With r²SCAN+rVV10, we obtain for the reaction O-H* + Ru(EtCp)2 → O-Ru(EtCp)* + EtCpH (Ru(EtCp)2 = bis(ethylcyclopentadienyl)ruthenium) at a full inhibitor layer of 3-hexyne (bound by hexyne + H* → C6H11*; 2.5 per nm²) on amorphous HfO2 with 6.7 OH per nm² (1.19 nm² cell) (remark: not checked against measurements; one patch of a glass that a learned potential made) a reaction energy (from the separated reactants to the separated products) of 1.69 eV.
Calculations on the band of the bend of OH bonded to Si (mixed with the motion of the slab's own bonds; 2 modes per cell) at the reacting site before the step O-H* + Hf(NEtMe)4 → O-Hf(NEtMe)3* + HNEtMe on (2×1)-reconstructed Si(100) surface with each dimer capped by one OH and one H and all OH on the same side of the row (computational cell 1.2 nm² in area) with PBEsol (remark: not checked against measurements) yield an infrared intensity (per cell, field normal to the surface) of 27 km/mol.